transition-state theory on ωB97M-V//r2SCAN+rVV10 predicts that the reaction [C4H10O3P]* + Ru(dmbd)(CO)3 → [C4H10O3P]Ru(dmbd)(CO)2* + CO (Ru(dmbd)(CO)3 = tricarbonyl(2,3-dimethylbutadiene)ruthenium) at a full inhibitor layer of butylphosphonic acid (bound by BuPO3H2 + OH* → PC4H10O3* + H2O; 3.4 per nm²), less one molecule per cell, on amorphous SiO2 with 4.1 OH per nm² (1.45 nm² cell, gas at 10 Pa) (remark: not checked against measurements; one patch of a glass that a learned potential made; the reference layer relaxed to a lower form; the slab has a lower form; with estimated vibrations) has an Arrhenius desorption energy E_des of the gaseous product, T = 250 °C of 0.16 eV and a 250 °C desorption rate constant of the gaseous product, as log10(k/s⁻¹) of 11.5.

transition-state theory on rev-vdW-DF2//r2SCAN+rVV10 predicts that the reaction C6H5S* + H* → PhSH at a full inhibitor layer of benzenethiol (bound by PhSH + OH* → C6H5S* + H2O; 2.7 per nm²) on amorphous Al2O3 film surface with an areal OH density of 7.2/nm² (1.11 nm² cell) (remark: r2SCAN+rVV10 missed its lab check on layers' densities and losses; one patch of a glass that a learned potential made; other bonds change too; the reference surface relaxed to a lower form; the slab has a lower form) has an Arrhenius desorption energy E_des of the gaseous product, T = 250 °C of 0.61 eV and a 250 °C desorption rate constant of the gaseous product, as log10(k/s⁻¹) of 11.5.

transition-state theory on HSE06-D3(BJ)//r2SCAN+rVV10 predicts that the reaction O-H* + SiH3Me → O-SiH2Me* + H2 (SiH3Me = methylsilane) on amorphous HfO2 film surface with an areal OH density of 6.7/nm² (1.19 nm² cell, gas at 10 Pa) (remark: not checked against measurements; one patch of a glass that a learned potential made; other bonds change too) has an Arrhenius desorption energy E_des of the gaseous product, T = 250 °C of 0.02 eV and a 250 °C desorption rate constant of the gaseous product, as log10(k/s⁻¹) of 12.7.

transition-state theory on r2SCAN+rVV10 predicts that the reaction NH2* + aniline → NHPh* + NH3 on amorphous Si3N4 with 4.3 NH2 and 4.3 NH per nm² (1.16 nm² cell, gas at 10 Pa) (remark: not checked against measurements; its edge-sharing tetrahedra may be unusually reactive; one patch of a glass that a learned potential made; the slab has a lower form; with estimated vibrations) has an Arrhenius desorption energy E_des of the gaseous product, T = 250 °C of 0.49 eV, a log₁₀ of the Arrhenius prefactor for desorption of the gaseous reaction product, in s⁻¹, at 250 °C of 16.4 and a 250 °C desorption rate constant of the gaseous product, as log10(k/s⁻¹) of 11.7.